| crystal | system | theory | remark | result |
|---|---|---|---|---|
| bare InP(110) | etch step *InF + F2(g) → *InF-F + F (on 1 P) (F2 splitting its F-F bond; once the site has reacted with 1 F2), 1.47 nm² cell | r²SCAN+rVV10 | the saddle covers only a later part of the step | net Bader charge on the reacting In atom at the saddle point 1.29 e; net Bader charge on the reacting P atom at the saddle point 0.25 e |
| clean surface of amorphous InGaZnO4 | etch step *In + *OH + HCl(g) → *In-Cl + H2O(g) (HCl turning OH into H2O, with its Cl going to In; once the site has reacted with 1 HCl), 1.16 nm^2 surface supercell | r²SCAN+rVV10 | one patch of a glass that a learned potential made; the reference surface relaxed to a lower form | net Bader charge on the reacting In atom at the saddle point 1.86 e; net Bader charge on the reacting O atom at the saddle point -1.27 e; net Bader charge on the reacting Ga atom at the saddle point 1.93 e; net Bader charge on the reacting Cl atom at the saddle point -0.50 e; net Bader charge on the reacting H atom at the saddle point 0.49 e |
| InN(0001) surface with hydrogen adatoms | reaction GaH(g) + H* → GaH2* (insertion in a surface bond) at a surface In atom, three out of four top-layer atoms carry H, 1.30 nm² simulation cell | r²SCAN+rVV10 | - | q_Bader of the reacting In atom at the TS 1.41 e; q_Bader of the reacting H atom at the TS -0.38 e; q_Bader of the reacting Ga atom at the TS 1.06 e |